- indium(101) in contact with C54-structured titanium disilicide (010): r2SCAN+rVV10 work of interfacial separation per unit area 1.67 J/m², adhesion work (no more than twice the surface energy of the metal) 1.03 J/m², contact angle 0 degrees, interfacial distance 1.84 Å